Calculated properties

Task: estimate the transition-state theory on RPBE with r²SCAN+rVV10's prefactor result for a Mn monomer on bare TiN(100) (remark: the same calculation in r2SCAN+rVV10 missed its lab check on barriers; the program warned about an electronic state).
Answer: rate per path of hopping in the easiest direction (25 °C) 3.4e+08 s⁻¹, rate per path of hopping in the easiest direction (100 °C) 1.8e+09 s⁻¹, rate per path of hopping in the easiest direction (250 °C) 1.3e+10 s⁻¹ and rate per path of hopping in the easiest direction (400 °C) 3.7e+10 s⁻¹

Q: What does BEEF-vdW on rescaled rev-vdW-DF2 geometries give for P_Si in TiSi₂(111) (C54 phase, Si termination, depth 3.1 Å) (axes a < b < c) (remark: the same calculation in rev-vdW-DF2 missed its lab check on pure metals; the clean surface is partly reconstructed)?
A: The substitution energy (P taken from gaseous PH3 minus 3/2 H2, Si returned to solid Si) is -0.39 eV and the segregation energy (from the like site 4.4 Å deep, negative if this site is favored) is 0.04 eV.

Task: estimate the HSE06 ΔSCF on r²SCAN+rVV10 geometries result for a surface Si atom (bonded to 3 Si, and to C of the adsorbate; 0.5 Å below the adsorbate-free surface's top heavy atom) beside reacted W(CO)6 (split into C5O5W (on Si) and CO (on Si)) on clean Si(100)-p(2×2) surface with asymmetric dimers (coverage 0.85 per nm²) (remark: its lab check passed, but had no case like this; other products may be lower).
Answer: core-level Si 2p3/2 binding energy (from the vacuum level of the adsorbate-free surface, calibrated to one measured line) 105.37 eV and core-level Si 2p3/2 binding-energy shift (relative to the substrate's own line) 1.07 eV

Q: What does transition-state theory on r²SCAN+rVV10 give for the reaction MoO2Cl2 → MoO2Cl2* (between the inhibitors) at a full inhibitor layer of ethanethiol (bound by EtSH → C2H5S* + ½ H2; 5.9 per nm²), less one molecule per cell, on clean (110) facet of Mo (1.54 nm² cell, gas at 10 Pa) (remark: not checked against measurements; from a constrained structure, not a true saddle; the adsorbed precursor is ionized, so this holds only at about one per cell; the top may be a constrained point on the way into the layer; with estimated vibrations)?
A: The log10 of the net rate per site in s⁻¹, ignoring competing reactions (250 °C) is 4.2, the log10 of the net rate per site in s⁻¹, ignoring competing reactions (400 °C) is 4.2 and the log10 of the net rate per site in s⁻¹, ignoring competing reactions (550 °C) is 4.1.

Task: estimate the r²SCAN+rVV10 result for Zr(NEtMe)4 adsorbed on amorphous InGaZnO4 with 6.9 OH per nm² (coverage 0.43 per nm², intact) (remark: not checked against measurements; one small patch, and a learned potential made the glass; the surface is metastable, as it has a lower form; at best metastable, as a reacted form is lower in r2SCAN+rVV10).
Answer: adsorption energy (negative if bound) -2.32 eV

Q: What does r2SCAN give for S on O's site next to interstitial H in α-quartz SiO2 (P3221) (charge -1, atom: O with 2 Si at 1.58 to 1.64 Å, 2.2 Å from the defect)?
A: The Bader charge of O (ground state) is -1.63 e and the change in the Bader charge of O (from the perfect crystal) is -0.01 e.

Task: estimate the r²SCAN ΔSCF on r²SCAN+rVV10 geometries result for a C atom (bonded to 3 H and C; one of 4 alike) of intact adsorbed SiH3(NiPr2) on amorphous HfO2 with 6.7 OH per nm² (coverage 0.84 per nm²) (remark: not checked against measurements; one small patch, and a learned potential made the glass).
Answer: core-level C 1s binding-energy shift (relative to C bonded to 3 H and C in gaseous SiH3(NiPr2)) -0.39 eV, initial-state part of the C 1s shift (relative to C bonded to 3 H and C in gaseous SiH3(NiPr2)) 0.34 eV and final-state (screening) part of the C 1s shift (relative to C bonded to 3 H and C in gaseous SiH3(NiPr2)) -0.73 eV

Q: What does r2SCAN give for S on Al's site in L12 Al3Sc (Pm-3m) (remark: not checked against measurements)?
A: The relaxation volume is 2.1 Å³, the slope of the formation energy with tensile biaxial strain in the (001) plane (minimum over orientations) is -66 meV/%, the slope of the formation energy with tensile biaxial strain in the (001) plane (maximum over orientations) is 75 meV/%, the slope of the formation energy with tensile strain under uniaxial stress along [100] (minimum over orientations) is -86 meV/% and the slope of the formation energy with tensile strain under uniaxial stress along [100] (maximum over orientations) is 31 meV/%.

Q: What does RPBE//rev-vdW-DF2 give for scission of chemisorbed SiHI into adsorbed SiI and adsorbed H on CsCl-type RuSi(110) with Ru/Si termination?
A: The activation barrier from the adsorbed reactant is 0.32 eV.

Task: estimate the r2SCAN result for the Pd(Zr) defect in orthorhombic O₂Zr (Pca2₁) (remark: the spin is unsure).
Answer: local moment on the Pd atom (charge -1, in its PAW sphere) 0.62 μB and local moment on the Pd atom (charge -3, in its PAW sphere) 0.78 μB

Q: What does scalar-relativistic PBE0 give for the isolated neutral As–Sb diatomic system (lowest electronic state found, relative to the separate atoms) (remark: not checked against measurements)?
A: The interaction energy (0.3 Å apart) is 10070.1 eV, the interaction energy (0.35 Å apart) is 6808.8 eV, the interaction energy (0.4 Å apart) is 4814.0 eV, the interaction energy (0.45 Å apart) is 3390.5 eV, the interaction energy (0.5 Å apart) is 2436.7 eV and the interaction energy (0.6 Å apart) is 1366.8 eV.

Q: What does r²SCAN ΔSCF on r²SCAN+rVV10 geometries give for a surface Al atom (bonded to 3 O, and to Cl of the adsorbate; 0.3 Å above the adsorbate-free surface's top heavy atom) beside intact adsorbed BCl3 on bare α-Al2O3(0001) (coverage 0.73 per nm²) (remark: its lab check passed, but had no case like this; its calibration, in a metal, may not carry over; at best metastable, as a reacted form is lower; a bond of the surface opens)?
A: The core-level Al 2p3/2 binding energy (from the vacuum level of the adsorbate-free surface, calibrated to one measured line) is 78.97 eV.

Task: estimate the LDA result for Hf-doped rutile TiO₂ (1 Hf replacing Ti in 8 formula units) ((001) film at +2% biaxial strain, space group C2) (remark: not checked against measurements).
Answer: calculated band gap 2.02 eV

Q: What does r²SCAN+rVV10 give for bis(ethylcyclopentadienyl)ruthenium adsorbed on Mo native oxide, modeled as a-MoO₃ with 4.1 OH/nm² (1.46 nm² cell) (remark: an electron probably moves on adsorption; its electronic state is in doubt; one patch of a glass that a learned potential made; the adsorbed molecule is an ion)?
A: The shortest distance from the molecule's H to the surface's Mo is 3.08 Å and the net Bader charge of the adsorbed molecule is 0.97 e.

Task: estimate the rev-vdW-DF2 result for the reaction SiBr3Cl* → SiBr2Cl* + Br* on Si-terminated TiSi(210) (axes b < c < a) (remark: not checked against measurements).
Answer: reaction energy (each species adsorbed separately) -1.97 eV

Q: What does harmonic transition-state theory on optB88-vdW//rev-vdW-DF2 give for the reaction chain-C6* → 2 CCC* on Si-terminated NiSi2(111) (chain-C6: a chain of bare carbon atoms) (remark: the same calculation in rev-vdW-DF2 missed its lab check on barriers; a much lower path may exist)?
A: The log10 of the backward rate constant in s⁻¹ (300 °C, per site at unit coverages) is 4.5.

Q: What does PBEsol (partly with r²SCAN force constants) + T-matrix give for the Mg(B) defect in cubic AsB (F-43m) (charge -1) (remark: not checked against measurements)?
A: The resonant phonon-scattering frequency is 2.9 THz.

Task: estimate the CCSD(T)//ωB97X-D3(BJ) result for the gas-phase dissociation PMe → P + CH3 (remark: not checked against measurements).
Answer: bond dissociation energy at 0 K 2.61 eV

Q: What does scalar-relativistic r²SCAN give for the isolated neutral Ag–Ta diatomic system (lowest electronic state found, relative to the separate atoms) (remark: not checked against measurements)?
A: The interaction energy (0.9 Å apart) is 397.9 eV and the interaction energy (1 Å apart) is 242.5 eV.

Task: estimate the r²SCAN + harmonic transition-state theory result for interstitial C diffusion in tetragonal Al₃Ti (I4/mmm) (in the slowest direction, nearly isotropic) (remark: not checked against measurements).
Answer: log10 of the diffusivity in m²/s (100 °C) -36.0, log10 of the diffusivity in m²/s (400 °C) -22.2, log10 of the diffusivity in m²/s (800 °C) -15.9, activation energy of diffusion (Arrhenius slope at 400 °C) 2.29 eV and log10 of the diffusion prefactor D0 in m²/s (400 °C) -5.0

Q: What does r2SCAN give for Ru substituting for Al at the coincidence interface of RuAl(110) with Ta-terminated WC-type TaN(0001) (one antisite atom per 1.51 nm², matched at 6:10 surface cells, rotated by 24.7°, TaN strained by 1.6% and -0.5%) (remark: not checked against measurements; an idealized interface, with no sites tried inside the TaN; the host has moments that may be an artifact; may not be fully relaxed; the conductor would break within itself first)?
A: The free-surface segregation energy from a substitutional site in bulk RuAl (negative if bound) (antisite atom on the TaN fracture surface) is 0.80 eV.

Task: estimate the r²SCAN+rVV10//rev-vdW-DF2 result for the reaction Ru(chd)(CO)3* → Ru(cyclo[CH2CHCHCHCHCH])(CO)3* + H* on Ru(0001) precovered with 7.5 O per nm² (1.59 nm² cell, chd: 1,3-cyclohexadiene) (remark: the same calculation in rev-vdW-DF2 missed its lab check on clean surfaces' barriers).
Answer: activation barrier from the adsorbed reactant 1.11 eV, energy of the transition state relative to the gas-phase reactant -1.97 eV and energy of the transition state less that on the clean surface, both relative to the gas 1.90 eV

Q: What does RPBE//rev-vdW-DF2 give for the reaction Al(CH3O)(CH3)* → Al(CH3O)* + CH3* on Al-terminated Al3Ta(110)?
A: The activation barrier from the adsorbed reactant is 1.13 eV.

Q: What does PBEsol ΔSCF on r²SCAN+rVV10 geometries give for a C atom (in CO; bonded to O, and to 2 Ru and Al of the surface) of reacted Mo(CO)6 (split into C5MoO5 (on Al and Ru) and CO (on Al and Ru)) on clean (110)-oriented RuAl surface (coverage 1.00 per nm²) (remark: not checked against measurements; other products may be lower)?
A: The core-level C 1s binding-energy shift (relative to C bonded to O and Mo in gaseous hexacarbonylmolybdenum, after adding the adsorbate-free surface's work function) is -2.97 eV.

Task: estimate the harmonic transition-state theory on RPBE//rev-vdW-DF2 result for breakdown of CCHCHCCHO already adsorbed on iridium (111) into CCHCHC* and HCO*.
Answer: log10 of the forward rate constant in s⁻¹ (200 °C) 6.2, log10 of the forward rate constant in s⁻¹ (300 °C) 7.4, log10 of the forward rate constant in s⁻¹ (400 °C) 8.2 and log10 of the backward rate constant in s⁻¹ (300 °C, per site at unit coverages) 3.6

Q: What does HSE06 on r²SCAN+rVV10 geometries give for layered hexagonal (held flat) GaN with Sc on 33.3% of the cation sites (clamped to the wurtzite phase's (0001) plane at +1% biaxial strain, one quasi-random Ga32Sc16N48 cell) (remark: not checked against measurements)?
A: The energy relative to the wurtzite film is 276.3 meV per formula unit.

Task: estimate the r²SCAN+rVV10 result for one Ne atom in organosilicate glass (SiCOH) with one methyl group to three Si (modelled as Si30C10O55H30) (at one cell's bottleneck, in a ring of 11 Si and 11 O atoms, centred 1.74 Å from the nearest atom of the undisturbed glass, closest contact Ne to H 2.16 Å) (remark: the glass is a bond-switching model).
Answer: length of the hop over the barrier 4.8 Å, largest net move of an atom of the glass in the hop over the barrier 0.2 Å, barrier of that single hop from its shallower side (at coarser settings) 0.38 eV and barrier of that single hop from its deeper side (at coarser settings) 0.39 eV

Task: estimate the LC-ωPBE-D3(BJ)/SMD//B3LYP-D4 result for the aqueous reaction SiF3(N(SiH3)2) + H3PO4 → SiF3(OP(O)(OH)2) + SiH3(NHSiH3) (undissociated molecules at 1 mol/L in pure water, no explicit solvent) (remark: checked against only a few measurements).
Answer: Gibbs energy of reaction at 25 °C -10.6 kJ/mol

Q: What does r²SCAN+rVV10//rev-vdW-DF2 give for CH₂CHCH₂O* dissociation to CH₂CHCHO* + H* at the (111) surface of rhodium (remark: the same calculation in rev-vdW-DF2 missed its lab check; the slab's lower magnetic state isn't used)?
A: The activation barrier from the adsorbed reactant is 0.21 eV.

Q: What does r²SCAN+rVV10 give for BuSH adsorbed on amorphous Si2N2O with 1.7 NH2, 3.4 OH and 3.4 NH per nm² (coverage 0.85 per nm², intact) (remark: one small patch, and a learned potential made the glass; the surface is metastable, as it has a lower form)?
A: The deformation energy of the surface is 0.06 eV, the deformation energy of the adsorbate is 0.04 eV, the interaction energy of the deformed adsorbate and surface is -0.82 eV and the nonlocal dispersion term of the adsorption energy is -0.36 eV.

Q: What does ωB97X-D3(BJ) give for gaseous AlMe(NH2)⁺ (singlet, cation of: amido(methyl)aluminium)?
A: The Al-C distance is 1.903 Å, the Al-N distance is 1.718 Å and the C-Al-N angle is 180 degrees.

Q: What does RPBE on rescaled PBEsol geometries give for a free-standing 0.85 nm diameter [110] nanowire of CoAl (Pm-3m) (20 atoms per repeat, as Al10Co10)?
A: The largest atomic magnetic moment is 1.39 μB, the lowest atomic magnetic moment (negative if opposed to the largest) is -1.19 μB and the net sum of the atomic magnetic moments (per 20-atom cell) is 1.40 μB.